DFT results

When the 119Sn Mössbauer resonance in SnZn₂Au₄Mg in R-3m is calculated with r2SCAN, the isomer shift against CaSnO3 or SnO2 (Sn) is 2.38 mm/s, the quadrupole splitting (Sn) is -0.62 mm/s, the field gradient Vzz (Sn) is 7.51 ×10²¹ V/m² and the field gradient's asymmetry (Sn) is 0.00.